DFT results

C3H5AuFN [P2_1/m] by r2SCAN+D3(BJ) (remark: doubtful) → electron effective mass m* 1.67 m_e
NaNbO3 [Pm-3m] by HISS (remark: doubtful) → electron effective mass m* 0.42 m_e